First-principles data

Task: estimate the vdW-DF2 result for XeF2 on Mo(110) precovered with 0.5 ML O in threefold hollow sites, (2×1) cell (coverage 0.89 per nm², reacted: split into Xe (unbound) and 2 × F (on Mo), 2 Xe-F bonds opened).
Answer: shortest bond from adsorbate F to surface Mo 2.16 Å

Task: estimate the rev-vdW-DF2 result for Mo/N-terminated β-Mo2N(001) with adsorbed CH3F.
Answer: shortest bond from adsorbate F to surface Mo 2.35 Å, longest C-H bond length within the adsorbate 1.10 Å and C-F bond length within the adsorbate 1.43 Å